Calculated properties

At the PBEsol on rescaled r2SCAN geometries level, a free-standing 0.42 nm diameter [001] nanowire of ZrSi2 (Cmcm) (3 atoms per repeat, as ZrSi2, in a competing spin state with moments of up to 0.43 μB that sum to 0.45 μB) shows an E − E_ref per 3-atom cell (ref. = spin state with local moments up to 0.7 μB and a summed moment of 0.71 μB) of 0.009 eV.